Computed values

Within RPBE, the (100) surface of rutile GeO2 (space group P42/mnm) (11.0 Å film) (remark: doubtful: it includes the strain energy of another functional's geometry) is found to have a surface energy of 0.4 J/m2.

zinc-blende aluminum arsenide(110) (16.2 Å thick layer) was studied in LAK (remark: doubtful: it includes the strain energy of another functional's geometry), where its surface energy equals 0.9 J/m2.